Calculated properties

tetragonal Ti2Pt2GeSi (space group P-4m2, no. 115) was studied in PW91, where its B_0 equals 168 GPa. monoclinic GeSi5 (space group C2/m, no. 12) (+1% [010] uniaxial strain) was studied in GFN1-xTB (tight binding), where its calculated smallest direct gap equals 0.611 eV. Within PW91, cubic Sc3PbC (space group Pm-3m, no. 221) ((001) in-plane biaxial strain of +1.5%) is found to have a density of states within about 0.2 eV of the Fermi energy of 0.540 states/eV per atom, a strain energy E_s of 5.903 meV atom⁻¹ and an average in-plane stress (tensile positive) of 3.193 GPa. tetragonal Zr3GeO8 (space group I-42m, no. 121) ((001) in-plane biaxial strain of -0.8%) was studied in DFT (PBE), where its calculated electronic band gap equals 4.12 eV. Within PBE+D3(BJ), monoclinic WMo2S6 (space group Cm, no. 8) (+1.5% [010] uniaxial strain) is found to have a calculated smallest direct gap of 1.219 eV. Within DFT (PBEsol), orthorhombic GaVS4 (space group Cmcm, no. 63) ((001) in-plane biaxial strain of -1.6%) is found to have a lattice constant a of 6.720 Å, a cell length b of 9.854 Å, a cell length c of 7.153 Å, a ρ of 3.490 g/cm³, an average nearest-neighbor distance ⟨d_NN⟩ of 2.177 Å and a minimum first-shell distance around V of 2.079 Å. trigonal MgCdZnO3 (space group P3m1, no. 156) (+1% biaxial strain in (0001), no Poisson relaxation) was studied in MACE-MPA-0 (machine-learned potential) (remark: without LO-TO splitting), where its ω_max(Γ) equals 551 1/cm. Within DFT (PBEsol), orthorhombic TiNiAl4 (space group Amm2, no. 38) is found to have a V/N of 14.4 Å3/atom.